Formula, System, Method, Result
third intermediate in the aqueous cleavage of the Si-N bond of Si(NHSiH3)2F-NHSiH3 (a cluster model of silicon nitride) by H2F3⁻, "3 further explicit waters, etchant at 1 mol/L, associative path; at this point: adduct", B3LYP-D4/C-PCM, Si-N bond distance (bond to the leaving group) 1.863 Å
second transition state in the aqueous cleavage of the Si-N bond of Si(NH2)3-NHSiH3 (a cluster model of silicon nitride) by water (helped by ethylenediamine), "3 further explicit waters, etchant at 1 mol/L, associative path; at this point: H transfer", B3LYP-D4/C-PCM, Si-N bond distance (bond to the leaving group) 1.761 Å; modulus of the imaginary frequency ω_i 858 cm-1